Computed values

amorphous Al30Si30Mg26P14 oxide / r²SCAN+rVV10 (remark: a learned potential made the glass; this method failed its lab check; its conductivities tend to be low) / Allen-Feldman thermal conductivity (100 K) 0.468 W/(m K) / Allen-Feldman thermal conductivity (150 K) 0.675 W/(m K) / Allen-Feldman thermal conductivity (200 K) 0.821 W/(m K) / Allen-Feldman thermal conductivity (250 K) 0.924 W/(m K) / Allen-Feldman thermal conductivity (400 K) 1.10 W/(m K) / Allen-Feldman thermal conductivity (500 K) 1.15 W/(m K)
non-crystalline In0.1429Ga0.1429Zn0.1429O0.5714, Au_i / HSE06 hybrid DFT (remark: this method failed its lab check; a learned potential made the glass; often metastable) / standard deviation over sites of the transition level above valence band (+1/0) 0.36 eV / standard deviation over sites of the transition level above valence band (0/-1) 0.16 eV / standard deviation over sites of the transition level above valence band (+1/-1) 0.25 eV